Simulation summary

When dissolved Cd in MoN (Pnma) (rich limits set by the pure elements or spontaneous vacancies, ignoring other compounds) is calculated with r2SCAN (remark: not checked against measurements; the perfect host can distort, which makes this less sure; this route is in doubt), the equilibrium interstitial diffusion activation energy Q in the Mo-rich limit, measured from its lowest-energy site is 10.33 eV and the equilibrium interstitial diffusion activation energy Q in the N-rich limit, measured from its lowest-energy site is 11.36 eV.

When tin impurity atoms dissolved in ZrSi₂ (zirconium disilicide) (Cmcm, no. 63) (rich limits set by the pure elements or spontaneous vacancies, ignoring other compounds) is calculated with optB86b-vdW on r2SCAN geometries (remark: not checked against measurements), the equilibrium interstitial diffusion activation energy Q in the Zr-rich limit, measured from its lowest-energy site is 6.25 eV and the equilibrium interstitial diffusion activation energy Q in the Si-rich limit, measured from its lowest-energy site is 5.24 eV.